| Compound | Space group | Functional | Result |
|---|---|---|---|
| MgNi₇Sn₄O₁₆ | R3̄m | hybrid DFT (HSE06) | volume 11.1 Å^3/atom |
| (170)-oriented MoGaB surface | Cmcm | DFT (r2SCAN) | workfunction 4.45 eV |
| W2Se3S4 | C2 | hybrid DFT (HSE06) | calculated minimum vertical gap between the valence and conduction bands 2.26 eV |
| (210)-oriented Hf₃TiSi₄O₁₆ surface | P4̄m2 | DFT (r2SCAN) | specific surface energy 1.35 J m-2 |